Computed values

| crystal | symmetry | case | theory | remark | smallest-magnitude principal value of the ⁶⁷Zn hyperfine tensor [MHz] | zinc-67 hyperfine interaction along the principal axis of intermediate coupling strength [MHz] | principal component of A(⁶⁷Zn) with the largest absolute value [MHz] |
|---|---|---|---|---|---|---|---|
| wurtzite ZnO | #186 | vacancy–N defect pair (V_{O}–N_{O}), charge +2, spin 1/2, about Cs symmetry, nucleus: Zn with 3 O at 1.95 to 1.97 Å and 1 N at 2.06 Å, 2.06 Å from the atom with the most spin, mean of 2 alike | HSE06 | the isotropic part lacks core polarization | 8.29 | -12.7 | -16.5 |